Calculated properties

compound; symmetry; case; method; remark; result; measured
SiGe3S4Se4; P1, triclinic; -; LDA; -; electron effective mass m* 0.52 mₑ; -
GeSnSSe; R3m, rhombohedral; -; r²SCAN; doubtful: it relaxed to a cell whose proportions differ from the given one's by over 8%; calculated direct band gap 0.444 eV; -
FePTe3; C2/m, monoclinic; -; PET-OMat-S (machine-learned potential); doubtful: it includes the strain energy of another functional's geometry; E_f 0.0 eV atom⁻¹; -
Mg3Se2Te; P-3m1, trigonal; neutral antisite selenium on the tellurium sublattice (SeTe), pure-element reservoirs, 54-atom supercell; GGA-PBEsol; -; formation energy -0.9 eV; -
gallium antimonide; -; -; PBE+D3(BJ); doubtful: the k-mesh, or the interpolation on it, may be too coarse; "polycrystalline longitudinal elastic wave velocity v_l 3.665 km/s; v_t (polycrystal) 1.837 km/s; Debye temperature from elastic constants 198.8 K"; longitudinal speed of sound 4.26 km/s (298 K), transverse speed of sound 2.52 km/s, Debye temperature 265 K
(100) SnGeO4 surface; P-42_1m, tetragonal; t_film = 7.0 Å; PBE0@PBE; -; electron affinity (EA) 5.8 eV; -
(100) GeSiO4 surface; Pmn2_1, orthorhombic; t_film = 4.2 Å; GGA-PBEsol; -; specific surface energy 2.4 J/m2; -
(100) Nb2AsP surface; Imm2, orthorhombic; t_film = 5.0 Å; GGA-PBE; -; work function φ 4.5 eV; -
(10-10) MgZn5O6 surface; P31m, trigonal; t_film = 9.9 Å; HSE06@PBE; -; electron affinity (EA) 4.5 eV; -
Al7GaTe4Se4; R3m, rhombohedral; -; PET-OMat-S+D3(BJ) (machine-learned potential); -; "C44 8.03 GPa; highest Γ-point phonon frequency of the simulation cell 437.7 cm^-1; mixing energy relative to Al2TeSe and Ga2TeSe in the R3m structure 2.156 meV per atom"; -
PZT 50/50; Pmm2, orthorhombic; nitrogen atom occupying an oxygen lattice site (NO) (next to 2 Zr), dopant: N, 16.7%; GGA-PBE; doubtful; largest atomic spin magnetic moment 0.244 μ_B; -
YSc6N7; R-3m; -; r²SCAN; -; "lattice parameter a 3.230 Å; lattice parameter c 55.38 Å"; -
Sb2Se2Te; R-3m, rhombohedral; two-dimensional (2D) nanosheet, 3 layers thick; PBE+D3; -; ionization potential (IP) 5.0 eV; -
W2S3Te; Pmn2_1, orthorhombic; -; PBE+D3(BJ); -; minimum optical phonon frequency ω_min at the Γ point (imaginary modes negative) 26.71 cm^-1; -
K4Na2Al2AsP3; Cm, monoclinic; -; GGA-PBE; -; "v_t (polycrystal) 2.670 km/s; Debye temperature from elastic constants 295.8 K"; -
Ag3Pb; Fm-3m, cubic; -; r²SCAN; -; density of states N(E) averaged over approximately E_F ± 0.4 eV 0.231 states/eV per atom; -